Calculated properties

Compound & Symmetry & Case & Method & Substitution energy E_sub [eV] \\
\hline
Ni6HfGe4 & P-6m2 & Au substituting for Ni (11-fold site), 1 in 18 & r²SCAN+rVV10 & 1.2 \\
Be₂ZnSe₃ & Cc & point defect As(Se) (site 1 of 3), 1 in 18 & PET-OMat-S (machine-learned potential) & 1.7 \\
Ca₂Cu₄Si₃P & P4mm & point defect Se(P), 1 in 4 & PBEsol & 0.3 \\
L12 VRh₃ & - & point defect Sn(V), 1 in 8 & PET-OMat-S (machine-learned potential) & 0.3 \\